Calculated properties

Within r2SCAN molecular dynamics, the recoil ejection of CuCl from the surface of Cl/Cu(111) at a coverage of 4.6 atoms/nm² (kick along the outward normal to the group CuCl as a whole with ligands that it shared with its neighbours, which has 9 Cu-Cu and 2 Cl-Cu bonds to the surface and whose Cu lies 1.82 Å below the highest atom, 0.66 nm² cell at 0 K, one trajectory after a recoil of 5.135 eV) is found to have a spin magnetic moment within the atom-centered spheres of the CuCl at 182.85 fs into the trajectory of 0.00 μ_B.